Calculated properties

Within r²SCAN, an O atom (bonded to 3 Zn; 2.30 Å from the defect) at interstitial H (charge +1; as a hydroxyl; nearest metals Ga at 2.4 Å, Zn at 2.6 Å, Zn at 2.7 Å, In at 2.7 Å and Ga at 3.0 Å) in amorphous In-Ga-Zn oxide (In:Ga:Zn = 2:1:3) (remark: not checked against measurements; a learned potential made the glass; without the cell's charged background, about 0.2 eV higher per unit of positive charge; with the core hole its sign may differ) is found to have an initial-state O 1s binding-energy shift (relative to its element's mean in the defect-free film) of 0.08 eV and an initial-state O 1s binding-energy shift (relative to the same atom without the defect) of 0.06 eV. Within HSE, C on O's site next to La on Hf's site in monoclinic HfO2 (space group P21/c) (on the O site with 4 Hf neighbours at a mean 2.20 Å, net spin 0 μB at charge -1 and 1 μB at charge -2, in a metastable form at charge -2) (remark: a lower electronic state was found; the host also self-traps holes; such values missed their lab check) is found to have an emission width at 0 K (hole capture at charge -2) of 0.44 eV. Within ωB97X-D3(BJ), the product complex of the gas-phase ligand exchange MoO2Br2 + GeH4 → MoH(O)2Br + GeH3Br (singlet) is found to have a Ge-Br distance (bond that the reaction forms) of 2.33 Å and a Ge-Br Mayer bond order (bond that the reaction forms) of 0.88. An O atom (bonded to 2 In and 1 Ga; 3.63 Å from the defect) at an O vacancy holding one H (charge -1; as H on metal; the missing O was bonded to 1 In, 1 Ga and 1 Zn; nearest metals Ga at 1.8 Å, Zn at 1.9 Å, Zn at 2.5 Å, In at 2.7 Å and Ga at 3.6 Å) in amorphous mixed oxide of indium, gallium and zinc in the atomic proportions 2:1:2 was studied in HSE06 on r2SCAN geometries (remark: such values missed their lab check; a learned potential made the glass; it may ionize in a larger cell; metals trap two of the electrons, and in HSE06 such forms are almost never as stable as charge +1), where its quadrupole coupling C_Q of ¹⁷O equals 5.99 MHz. Within LAK on r2SCAN geometries, a Ga atom (bonded to 4 O; 3.21 Å from the defect) at an O vacancy (charge +2; the missing O was bonded to 1 Ga and 2 Zn; nearest metals Ga at 2.2 Å, Zn at 2.4 Å, Zn at 2.6 Å, Ga at 3.2 Å and Ga at 3.5 Å) in amorphous mixed oxide of indium, gallium and zinc in the atomic proportions 1:4:1 (remark: such values missed their lab check; a learned potential made the glass; includes a lasting rearrangement of the glass) is found to have a quadrupole coupling C_Q of ⁷¹Ga of -15.0 MHz. An N atom (bonded to 2 Al at 1.76 to 1.83 Å and 1 Ga at 1.89 Å; 2.8 Å from the defect's centre; 1.2 Å into the Al0.25Ga0.75N from the interface at the N face (000-1) of Al0.25Ga0.75N) at an N vacancy (charge +3; 3.3 Å into the Al0.25Ga0.75N from the interface at the N face (000-1) of Al0.25Ga0.75N) in a stack of Si3N4/Al0.25Ga0.75N (polar faces) was studied in HSE06 ΔSCF (remark: atoms' shifts narrowly missed their lab check; one small model of the interface; not converged with the cell's size), where its core-level N 1s binding-energy shift (relative to the mean line inside the Al0.25Ga0.75N without the defect) equals -0.11 eV. the gas-phase reaction HfCpCl3 + Si(OH)3(Si(OH)3) → Hf(Si(OH)3)Cl3 + Si(OH)3(cyclo[CHCHCHCHCH]) (second reactant: a molecular model of an oxygen vacancy, which is an Si-Si bond; surface modeled: silica) was studied in r2SCAN-D4 on a saddle from the learned potential OrbMol-v2 (remark: not checked against measurements; DFT didn't confirm this saddle), where its transition-state electronic energy relative to the separated reactants (singlet path, step 1 of 2) equals 138.0 kJ/mol and its transition-state electronic energy relative to the separated reactants (singlet path, step 2 of 2) equals 138.1 kJ/mol. The Cu_Zn–S_O pair in wurtzite ZnO (space group P6_3mc, No. 186) (charge +2, spin 1/2, about C1 symmetry, nucleus: Cu with 2 O at 1.82 Å, 1 S at 2.18 Å and 2 Zn at 2.59 to 2.72 Å, part of the defect and with the most spin) was studied in PBEsol on HSE06 geometries (remark: transition-metal guests' couplings missed their lab check; much of the isotropic part may be the PAW potential's error; the orbital term is left out, and may be large), where its isotropic ⁶³Cu hyperfine coupling a equals 19.9 MHz. The reaction TaCl5 → TaCl4* + Cl* (dissociative adsorption) on bare Al(111) (1.10 nm² cell) was studied in rev-vdW-DF2//r2SCAN+rVV10 (remark: not checked against measurements), where its adsorption energy before reaction (negative if bound) equals -1.39 eV, its reaction energy (from the separated reactants to the product) equals -1.69 eV and its reaction energy (from the separated reactants to the product, at the best site found) equals -1.90 eV. Li migration by the interstitial mechanism in Ti2AlC (space group P63/mmc) was studied in r²SCAN (remark: not checked against measurements), where its migration barrier (within the (001) plane) equals 0.46 eV, its upper bound on the migration barrier (in all three dimensions) equals 4.42 eV and its solution energy at the highest saddle (against bulk Li) equals 1.58 eV. Within PBEsol on r2SCAN geometries, Fe_C in Ta2C (space group P-3m1, No. 164) is found to have a magnetic moment of Fe of 0 μB. Within r²SCAN, the Te_Si–Te_Si pair in c-Si (total magnetic moment 1 μB for q = +1 and 0 μB for q = 0) (remark: depends on the cell's size; such energies were too low in their lab check) is found to have a vertical emission energy if radiative (electron capture at charge +1) of 0.05 eV, a vertical photoionization energy (electron release from charge 0) of 0.08 eV, a vertical emission energy if radiative (hole capture at charge 0) of 0.70 eV and a vertical photoionization energy (hole release from charge +1) of 0.72 eV. Within rev-vdW-DF2 on r2SCAN+rVV10 geometries, the reaction Si-O + H2 → Si-H + H-O of one molecule with one Si-O bond in amorphous SiO2 of ordinary density, built by bond switching (at one 1.62 Å bond picked as typical, with the attacked Si bonded to 4 O, and the leaving O to 2 Si at an angle of 127° to the bond) (remark: the same calculation in r2SCAN+rVV10 missed its lab check on reaction energies; the glass is a bond-switching model) is found to have a reaction energy (from the free gas and the empty glass, negative if favourable) of 1.63 eV. the Si(SiH3)2(OH)-H + H2O2 + HCl reaction in water oxidizing the Si-H bond (silicon cluster model) (3 more explicit waters, c(etchant) = 1 mol/L, etchant preassembled, oxidation in multiple steps) was studied in ωB97M-V/SMD//B3LYP-D4 (remark: this method missed its lab check), where its Gibbs energy barrier at 25 °C (largest rise from the reactants or any minimum reached first) equals 104.8 kJ/mol and its log10 of the Eyring rate per bond in s⁻¹ (25 °C, 1 mol/L of preassociated etchant) equals -5.6. An O atom (bonded to 2 Ga and 1 Zn; 2.87 Å from the defect) at interstitial H (charge +1; as a hydroxyl; nearest metals Ga at 2.3 Å, Zn at 2.3 Å, Zn at 2.7 Å, Ga at 2.8 Å and In at 3.0 Å) in low-density a-InGaZnO4 model with ρ = 5.53 g·cm⁻³ was studied in LAK on r2SCAN geometries (remark: such values missed their lab check; a learned potential made the glass), where its quadrupole coupling C_Q of ¹⁷O equals 4.98 MHz. Within r²SCAN, a gallium dangling bond back-bonded to three N atoms with an Br atom added, near the interface of SiO2 on the polar faces of GaN (in the GaN, 0.7 Å away from interface 1 with SiO2, gallium face (0001)) (remark: one site in one model; one charge is only metastable; a lower structure may be missing; the passivant also bonds to other atoms; the passivant doesn't stay bonded at the defect; the defect moves or rebonds away from this site; a nearby site is lower; a lower state of another sort isn't counted; the same calculation in HSE06 missed its lab check) is found to have a transition level above valence band of GaN (+1/0) of -0.02 eV. Within r2SCAN+rVV10, Pb on Ga's site in free-standing monolayer GaSe is found to have a most stable charge with Fermi level in mid gap of 0.00 e. Within harmonic transition-state theory on optB88-vdW//rev-vdW-DF2, the reaction Al(CH3)3* → Al(CH3)2* + CH3* on Al/Ni-terminated NiAl(110) precovered with 7.5 CH3 per nm² (0.94 nm² cell) (remark: the same calculation in rev-vdW-DF2 missed its lab check on clean surfaces' barriers; the layer rearranges into a higher form than its reference, and a lower one may exist; an adsorbed state may be short-lived; the layer rearranges into a lower form than its reference; the layer has a lower arrangement that the search missed; the barrier may be too high, as the path starts above the reactants' lowest state; the saddle has no imaginary mode on a rigid slab) is found to have a log10 of the backward rate constant in s⁻¹ (300 °C, per site at unit coverages) of 3.7. Within r2SCAN+rVV10, wz-AlN:Mg,W with 12.5% Mg and 4.17% W as percentages of all cation sites (cell relaxed to zero stress, single Al40Mg6W2N48 SQS, lowest-energy polarization inversion path found with no imposed uniformity, 48 f.u.) (remark: not checked against measurements) is found to have a switching barrier of 73.6 meV per formula unit. Within harmonic transition-state theory on optB88-vdW//rev-vdW-DF2, the reaction [CH3][N]1[SiH]2[N]([CH3])[C]12[CH3]* → [CH3][N]1[Si]2[N]([CH3])[C]12[CH3]* + H* on Co(0001) (remark: the same calculation in rev-vdW-DF2 missed its lab check on barriers; it probably has a faster way to split) is found to have a log10 of the backward rate constant in s⁻¹ (300 °C, per site at unit coverages) of 10.9 and a log10 of the reaction probability per collision from the gas (300 °C) of 0.0. Within B2GP-PLYP-D3(BJ)//ωB97X-D3(BJ), the gas-phase dissociation La(OH)(OEt)2 → La(OEt)2 + OH (remark: not checked against measurements) is found to have a bond dissociation energy at 0 K of 5.09 eV. Within LAK with a full core hole on r2SCAN geometries, an O atom (neighbours Ga at 1.79 Å (which has 4 O), Ga at 1.83 Å (4 O), Zn at 2.12 Å (5 O)) in amorphous gallium zinc oxide with an atomic Ga:Zn ratio of 1:5 (defect-free, melt-quenched sample 5, broadened by 1 eV, energy scale aligned to the experimental peak of ZnO) (remark: such values missed their lab check; a learned potential made the glass) is found to have an onset of the O K-edge absorption (where the cross-section reaches 0.25 Mb) of 532.15 eV, a centroid of the O K-edge absorption (over 528 to 548 eV) of 538.87 eV, a peak energy of the O K-edge absorption (1st of 3 peaks) of 534.3 eV, a peak energy of the O K-edge absorption (2nd of 3 peaks) of 537.8 eV and a peak energy of the O K-edge absorption (3rd of 3 peaks) of 546.1 eV. nitrogen on the oxygen site near the Al2O3/GaN(0001) interface (1.1 Å into amorphous Al2O3 from interface 1, Ga face (0001) of GaN against Al2O3, site bonded to 2 Al + 1 Ga) was studied in HSE (remark: one site in one model; one charge is only metastable; the glass itself may hold the carrier; includes a wider rearrangement of the stack; not converged with the cell's size; its depth differs with its charge; this method missed its lab check; includes rebonding), where its vertical level above valence band of GaN (charge +3 to +2) equals 2.30 eV, its relaxation energy after the vertical transition (charge +3 to +2) equals 2.36 eV and its mass-weighted displacement ΔQ between the charge states (+3/+2) equals 12.4 amu^½ Å. The etch step *TaO + *Cl → TaOCl(g) (the Ta is an adatom, and takes Cl from the terrace) on Ta(110) with its terrace covered by 0.8 Cl per nm² (1.23 nm² surface cell) was studied in transition-state theory on r2SCAN+rVV10 (remark: not checked against measurements; the products lie above the transition state), where its log10 of the rate constant of crossing the barrier in s⁻¹ (from the start of the path, 25 °C) equals 5.5, its log10 of the rate constant of crossing the barrier in s⁻¹ (from the start of the path, 250 °C) equals 8.6 and its log10 of the rate constant of crossing the barrier in s⁻¹ (from the start of the path, 600 °C) equals 10.3. wurtzite ZnO with Cd on 8.33% of the cation sites ((0001) film at +3% biaxial strain, one quasi-random Zn44Cd4O48 cell, single domain) was studied in DFT-LDA (remark: not checked against measurements), where its elastic constant C11 equals 204 GPa, its elastic constant C12 equals 120 GPa, its elastic constant C13 equals 110 GPa, its elastic constant C33 equals 163 GPa and its elastic constant C44 equals 41 GPa. Within r²SCAN, molybdenum at the Σ9 (221)[1-10] symmetric tilt grain boundary in fcc iridium (solute swapped for an Ir atom 2.4 Å from the plane of the boundary, one per 0.89 nm² of boundary area) (remark: this method missed its lab check) is found to have a segregation energy from a substitutional site in bulk Ir (negative if bound) of 0.31 eV. AlCl2F adsorbed on Al-terminated Ni2Al3(10-11) was studied in optB88-vdW//rev-vdW-DF2 (remark: the same calculation in rev-vdW-DF2 missed its lab check), where its adsorption energy (negative if bound) equals -2.67 eV and its formation energy (against Al(s), HCl(g), HF(g) and H2(g)) equals -6.22 eV. Within B3LYP-D4/C-PCM, the fourth transition state in the aqueous cleavage of the Si-O bond of Si(NH2)2(OH)-OSiH3 (a cluster model of silicon oxynitride) by HF with HCl (3 further explicit waters, etchant at 1 mol/L, its parts already together, associative path; at this point: Si-O forms) is found to have a Si-O distance (bond to the leaving group) of 1.654 Å, a magnitude of the imaginary frequency of 70 cm-1, a Si-O distance (forming bond) of 2.903 Å and an angle between the forming bond and the bond to the leaving group of 175 degrees. Within transition-state theory with Eckart tunneling on PW6B95-D3(BJ)//ωB97X-D3(BJ), the gas-phase protolysis Hf(N(CH3)2)4 + (CH3)3CNH2 → Hf((CH3)3CNH)(N(CH3)2)3 + HN(CH3)2 (remark: the same calculation in ωB97M-V missed its lab check on rates) is found to have a log10 of the rate constant in cm³ molecule⁻¹ s⁻¹ (100 °C, high-pressure limit) of -17.6, a log10 of the rate constant in cm³ molecule⁻¹ s⁻¹ (200 °C, high-pressure limit) of -17.3, a log10 of the rate constant in cm³ molecule⁻¹ s⁻¹ (300 °C, high-pressure limit) of -17.1 and a log10 of the rate constant in cm³ molecule⁻¹ s⁻¹ (400 °C, high-pressure limit) of -16.9. Within r²SCAN, a Ga DB (As_2O back-bonded) near Al2O3/In0.5Ga0.5As(001) with cation termination (0.5 Å into the In0.5Ga0.5As from interface 1, the upper cation-terminated (001) face of In0.5Ga0.5As against Al2O3, total charge 0, reaction: among the atoms of Ga-H + HCl, a step that breaks Cl-H and forms In-Cl, Al-O and H-H) (remark: one path at one site in one model; the H2 is bound to the site; the start is hardly a minimum; not checked against measurements) is found to have an energy of the initial state relative to the neutral passivated site alone and HCl in the gas of -0.03 eV. Within optB86b-vdW on r2SCAN geometries, vacancy-mediated migration of ruthenium in TaB2 (space group P6/mmm, No. 191) (substitutional on the Ta site, paired with V_Ta) (remark: not checked against measurements) is found to have a solute-vacancy binding energy (positive if they attract) of -0.03 eV. 4H-SiC (P63mc) with a substitutional Mn concentration of 3.0×10²¹/cm³ (6.25% of C lattice sites) (periodic array of neutral dopants, hexagonal site beside 4 Si, at the undoped r2SCAN lattice, site symmetry m, no SOC) was studied in TASK on r2SCAN geometries (remark: not checked against measurements; another form is close in energy, and other methods may prefer it), where its calculated mean energy of the fourth-lowest majority-spin impurity band in the gap (above the valence band edge) equals 1.27 eV, its calculated bottom of the fourth-lowest majority-spin impurity band in the gap (above the valence band edge) equals 1.11 eV, its calculated top of the fourth-lowest majority-spin impurity band in the gap (above the valence band edge) equals 1.51 eV, its filling of the fourth-lowest majority-spin impurity band in the gap equals 100 %, its share on Mn of the fourth-lowest majority-spin impurity band in the gap equals 80 % and its share on Mn's neighbors of the fourth-lowest majority-spin impurity band in the gap equals 6.0 %.